{"compound": "Ir₂PdY₃", "space_group": "Cmmm", "system": "193Ir Mössbauer parameters", "method": "DFT (r2SCAN)", "quadrupolar splitting for Ir [mm/s]": -1.04, "electric field gradient V_zz at Ir [×10²¹ V/m²]": -6.64, "EFG asymmetry parameter η at the Ir site": 0.28}
{"compound": "AsAu₂BiNa₄", "space_group": "Amm2", "system": "197Au Mössbauer parameters", "method": "DFT (r2SCAN)", "quadrupolar splitting for Au [mm/s]": -4.43, "electric field gradient V_zz at Au [×10²¹ V/m²]": -39.5, "EFG asymmetry parameter η at the Au site": 0.59}
{"compound": "Pd3Ag4Au", "space_group": "Immm", "system": "197Au Mössbauer spectrum", "method": "DFT (r2SCAN)", "quadrupolar splitting for Au [mm/s]": 0.97, "electric field gradient V_zz at Au [×10²¹ V/m²]": 8.80, "EFG asymmetry parameter η at the Au site": 0.49}
{"compound": "IrMn₃", "space_group": "P6₃/mmc", "system": "193Ir Mössbauer parameters", "method": "DFT (r2SCAN)", "quadrupolar splitting for Ir [mm/s]": 1.23, "electric field gradient V_zz at Ir [×10²¹ V/m²]": 7.25, "EFG asymmetry parameter η at the Ir site": 0.80}
{"compound": "RhIr", "space_group": "R-3m", "system": "193Ir Mössbauer spectrum", "method": "DFT (r2SCAN)", "quadrupolar splitting for Ir [mm/s]": 0.50, "electric field gradient V_zz at Ir [×10²¹ V/m²]": 3.22, "EFG asymmetry parameter η at the Ir site": 0.00}
{"compound": "Rb4CuAuAs2", "space_group": "C2/m", "system": "197Au Mössbauer spectrum", "method": "r²SCAN+rVV10", "quadrupolar splitting for Au [mm/s]": -5.62, "electric field gradient V_zz at Au [×10²¹ V/m²]": -53.0, "EFG asymmetry parameter η at the Au site": 0.04}
{"compound": "IrTi₆Zn₅", "space_group": "Cmmm", "system": "193Ir Mössbauer parameters", "method": "DFT (r2SCAN)", "quadrupolar splitting for Ir [mm/s]": 0.88, "electric field gradient V_zz at Ir [×10²¹ V/m²]": 5.12, "EFG asymmetry parameter η at the Ir site": 0.87}
{"compound": "CuIrTi₂", "space_group": "P4/mmm", "system": "193Ir Mössbauer parameters", "method": "DFT (r2SCAN)", "quadrupolar splitting for Ir [mm/s]": 0.91, "electric field gradient V_zz at Ir [×10²¹ V/m²]": 5.93, "EFG asymmetry parameter η at the Ir site": 0.00}